Simulation summary

1. BaF2(111), ligand transfer F* + AlCl(CH3)2 → CH3* + AlFCl(CH3), which hands CH3 to a top Ba atom (originally bonded to 7 F), surface unit cell of 1.48 nm²: r2SCAN+rVV10 bond length of the newly formed C–Ba bond in the product state 3.01 angstrom